First-principles data

Calculations on a TiRuO₃(100) slab [No. 11] (10.4 Å film) with DFT (PBEsol) yield a surface formation energy of 1.29 J/m^2.
With HSE06 hybrid DFT, we obtain for a BaLaAu₄(100) slab [No. 119] (8.4 Å film) (remark: doubtful: it includes the strain energy of another functional's geometry) a surface formation energy of 0.70 J/m^2.
With BEEF-vdW, we obtain for a BaCa₂Zn₂Ga₂(11-20) slab [No. 166] (11.4 Å film) (remark: doubtful: it includes the strain energy of another functional's geometry) a surface formation energy of 0.71 J/m^2.
Calculations on a Cs₂VF₄(001) slab [No. 139] (14.6 Å film) with r²SCAN+D3(BJ)-ATM (remark: not the ground state) yield a surface formation energy of 0.18 J/m^2.